{"formula": "monoclinic HfO2", "sg": "P2_1/c, #14", "case": "C_O-Zr_Hf, charge -1, spin 1/2, on the O site with 4 Hf at a mean 2.20 Å, about C1 symmetry, nucleus: O with 3 Hf at 2.04 to 2.15 Å, 2.92 Å from the atom with the most spin", "xc": "r2SCAN on HSE06 geometries", "remark": "this charge is never the stable one", "¹⁷O quadrupole coupling constant [MHz]": -0.62, "net unpaired spin inside the atomic Voronoi polyhedron [electrons]": 0.025}